Calculated properties

Calculations on the (11-20) surface of InBSb2 (P3m1) (8.1 Å film) with r²SCAN+D3(BJ) yield an electron affinity χ of 4.25 eV.

Calculations on a (110)-oriented Al₂CO surface (I4̄2d, no. 122) (d_slab = 6.2 Å) with HSE yield an electron affinity χ of 3.56 eV.

With TASK, we obtain for a sheet of RhTeBr (C2/m, no. 12) (2-layer slab) an electron affinity χ of 3.99 eV.

Calculations on a (010)-oriented Ga₃InN₂As₂ surface (Cm, no. 8) (d_slab = 7.2 Å) with DFT-LDA yield an electron affinity χ of 4.56 eV.